Simulation summary

crystal & system & functional & electron affinity [eV] \\
\hline
BiSbSe2Te & neutral Se vacancy (next to 1 Bi and 2 Sb) in a sheet, 20-atom cell & DFT (LDA) & 4.72 \\
matlockite-type LaOCl & (100) slab, 6.2 Å thick layer & HSE06@PBE & 0.94 \\